Compound  Symmetry  System  Functional  Remark  Seebeck coefficient at 300 K (doping 1e+18 per cm³) [μV/K]  Seebeck coefficient at 300 K (doping 1e+19 per cm³) [μV/K]  Seebeck coefficient at 300 K (doping 1e+20 per cm³) [μV/K]  Seebeck coefficient at 300 K (doping 1e+21 per cm³) [μV/K]
ScSe3Sn  Cmc21  free carriers (electrons)  r²SCAN+SOC  The undoped crystal's own electrons and holes change the coefficient by 10 μV/K or more up to 10²⁰ per cm³ at 300 K, up to 10²¹ at 600 K and up to 10²¹ at 900 K, and the second set's often at heavier doping and lower temperature too. Those values, of which some even have their sign reversed, hang on the overlap, and on giving electrons and holes the same relaxation time. r2SCAN can close a real gap. HSE06 gives these bands no gap  2  2  2  0